First-principles data

When Ba2TeSe [R-3m] is calculated with r2SCAN+SOC, the a-axis Seebeck coefficient α_a (undoped, T = 900 K) is -434 μV/K and the Seebeck tensor component S_cc at 900 K without doping is -591 μV/K.
We ran DFT (r2SCAN) on Ba2AlH7 (barium aluminum hydride) [C2/c] and found that its ⟨ħω_LO⟩ is 90 meV.
We ran r2SCAN+SOC on holes in LaF3 (lanthanum fluoride) [P63/mmc] and found that its absolute Seebeck coefficient S(T = 300 K) at doping level N = 1e+18 cm⁻³ is 617 μV/K, its absolute Seebeck coefficient S(T = 300 K) at doping level N = 1e+19 cm⁻³ is 420 μV/K, its absolute Seebeck coefficient S(T = 300 K) at doping level N = 1e+20 cm⁻³ is 228 μV/K and its absolute Seebeck coefficient S(T = 300 K) at doping level N = 1e+21 cm⁻³ is 81 μV/K.
We ran DFT (r2SCAN) on Cu2MgSiTeSe3 [Cm] and found that its calculated direct gap E_g^dir is 1.12 eV and its calculated band gap in the presence of spin-orbit coupling is 1.08 eV.
We ran hybrid DFT (HSE06) on the Hf 4f7/2 level in Sr4Hf3O10 (strontium hafnium oxide) [I4/mmm] and found that its E_B referred to the valence-band maximum (VBM) is 13.04 eV.
When MgB [R-3m] is calculated with r2SCAN+rVV10, the E_f is -0.13 eV/atom.
When Ag3BiS3 (silver bismuth sulfide) [R3c] is calculated with DFT (r2SCAN) (remark: signs depend on the cell's orientation), the piezoelectric strain coefficient d15 is -24.3 pC/N, the piezoelectric strain coefficient d22 is -15.3 pC/N, the piezoelectric strain coefficient d31 is 10.0 pC/N and the piezoelectric strain coefficient d33 is -42.5 pC/N.
When Zr5AlSn3 [P63/mcm] is calculated with PBEsol+SOC, the resistivity temperature coefficient α at 300 K is 0.36 % per K, the resistivity ρ at T = 77 K is 12 μΩ-cm, the 300 K resistivity of a 8 nm line along the most conductive of the three axes is 39 μΩ-cm, the 300 K current-weighted mean free path of conduction electrons is 3.5 nm, the Drude relaxation time at 300 K is 9.7 fs and the electronic contribution to the thermal conductivity at 300 K (Wiedemann–Franz law) is 11 W/(m·K).
We ran r2SCAN+SOC on holes in Ba2HfSe4 (barium hafnium selenide) [I4/mmm] (remark: The undoped crystal's own electrons and holes change the coefficient by 10 μV/K or more up to 10¹⁸ per cm³ at 600 K and up to 10¹⁹ at 900 K, and the second set's often at heavier doping and lower temperature too. Those values, of which some even have their sign reversed, hang on the gap, and on giving electrons and holes the same relaxation time. r2SCAN usually makes a gap too narrow. HSE06 gives these bands a gap of 1.12 eV) and found that its absolute Seebeck coefficient S(T = 600 K) at doping level N = 1e+18 cm⁻³ is 685 μV/K, its absolute Seebeck coefficient S(T = 600 K) at doping level N = 1e+19 cm⁻³ is 505 μV/K, its absolute Seebeck coefficient S(T = 600 K) at doping level N = 1e+20 cm⁻³ is 310 μV/K and its absolute Seebeck coefficient S(T = 600 K) at doping level N = 1e+21 cm⁻³ is 137 μV/K.
We ran r2SCAN+SOC on CrB-type SrGe (remark: The undoped crystal's own electrons and holes change the coefficient by 10 μV/K or more up to 10²¹ per cm³ at 300 K, up to 10²¹ at 600 K and up to 10²¹ at 900 K, and the second set's often at heavier doping and lower temperature too. Those values, of which some even have their sign reversed, hang on the overlap, and on giving electrons and holes the same relaxation time. r2SCAN can close a real gap) and found that its a-axis Seebeck coefficient α_a (undoped, T = 300 K) is 5 μV/K, its a-axis Seebeck coefficient α_a (undoped, T = 600 K) is 12 μV/K, its a-axis Seebeck coefficient α_a (undoped, T = 900 K) is 19 μV/K, its thermopower S (undoped, b direction, 300 K) is -26 μV/K, its thermopower S (undoped, b direction, 600 K) is -53 μV/K and its thermopower S (undoped, b direction, 900 K) is -78 μV/K.
We ran PBEsol on HSE06 bands+SOC on holes in LN-type ZnSnO3 (remark: At their thermal speed the carriers would travel less than 0.5 nm between collisions, so transport in bands, which the calculation assumes, doesn't hold) and found that its carrier drift mobility (300 K) is 2.5 cm²/Vs, its weighted mobility μ_w at 300 K is 55 cm²/Vs, its diffusivity at 300 K is 0.065 cm²/s, its momentum scattering time (300 K) is 5.6 fs, its percent of resistivity from LA and TA phonons (rounded to the nearest 5%) is 10 and its conductivity mass (300 K) is 4.0 m_e.
When AgIn(SO4)2 [C2/m] is calculated with DFT (r2SCAN), the distance to the convex hull is 4 meV per atom, the cohesive energy E_c is 4.24 eV/atom and the crystal density is 4.24 g/cm³.